First-principles data

AgHfScSe4(101) slab (Imma, No. 74) by the study of adsorption in HSE06 (starting from r2SCAN's structures) -> adsorption energy of CO by HSE06 -0.62 eV
ordered MgZr0.5Ti0.5N2(111) slab (P2/m, No. 10), slab: large by the study of adsorption in HSE06 (starting from r2SCAN+rVV10's structures) -> adsorption energy of CO by HSE06 -0.81 eV
Cu2ReCl6 (P321), (10-11) surface, slab: large by the study of adsorption in HSE06 (starting from r2SCAN+rVV10's structures) -> adsorption energy of CO by HSE06 -0.74 eV
Ba3MnO9Ta2(0001) slab (P-3m1, No. 164), slab: large by the study of adsorption in HSE06 (starting from r2SCAN's structures) -> adsorption energy of CO by HSE06 -0.56 eV
AgCu2TaSe4 (P-42m), (101) surface by the study of adsorption in HSE06 (starting from r2SCAN's structures) -> adsorption energy of CO by HSE06 -1.30 eV
K8N18O18Sc9Zr18(0001) slab (P3m1, No. 156) by the study of adsorption in HSE06 (starting from r2SCAN's structures) -> adsorption energy of CO by HSE06 -0.15 eV
AgMg3Pd(PO4)3 (Imma), (010) surface by the study of adsorption in HSE06 (starting from r2SCAN+rVV10's structures) -> adsorption energy of CO by HSE06 -0.23 eV
Al2MnO4 spinel(100) slab, slab: large by the study of adsorption in HSE06 (starting from r2SCAN's structures) -> adsorption energy of CO by HSE06 -0.45 eV
Ba4O8Pd2Sn(001) slab (Immm, No. 71), slab: large by the study of adsorption in HSE06 (starting from r2SCAN's structures) -> adsorption energy of CO by HSE06 -0.51 eV
As2Cs2Ni(010) slab (Cmcm, No. 63), slab: large by the study of adsorption in HSE06 (starting from r2SCAN's structures) -> adsorption energy of CO by HSE06 -0.28 eV
AgBiF4 (I41/amd), (112) surface, slab: large by the study of adsorption in HSE06 (starting from r2SCAN's structures) -> adsorption energy of CO by HSE06 -0.38 eV
ZrPtSn (F-43m), (100) surface, slab: large by the study of adsorption in HSE06 (starting from r2SCAN+rVV10's structures) -> adsorption energy of CO by HSE06 -1.42 eV